Simulation summary

HSE06 ΔSCF on r2SCAN+rVV10 geometries predicts that a surface Hf atom (bonded to 5 O and N, and to N of the adsorbate; 1.2 Å below the adsorbate-free surface's top heavy atom) beside reacted Sn(NMe2)4 (turned into C8H25N4Sn (with H from the slab, on Hf and N)) on aminated (001)-oriented monoclinic HfO<sub>2</sub> with surface densities of 3.8 nm⁻² for bridging NH<sub>2</sub> and 3.8 nm⁻² for bridging OH (coverage = 0.95/nm2) (remark: its lab check passed, but had no case like this; the surface is metastable, as it has a lower form; other products may be lower; less sure for a transition metal in a compound) has a hafnium 4f7/2 core-electron binding energy shift (ΔCEBE) from the same level in the substrate of -0.01 eV.